DFT results

When a Cl atom (bonded to Si, and to Al of the surface) of intact adsorbed SiHCl3 on Al2O3(0001) (α phase, clean surface) (coverage 0.73 per nm²) is calculated with PBEsol ΔSCF on r²SCAN+rVV10 geometries (remark: not checked against measurements; at best metastable, as a reacted form is lower; a bond of the surface opens), the Cl 2p3/2 binding energy minus that of Cl bonded to Si in gaseous SiHCl3 is -1.65 eV.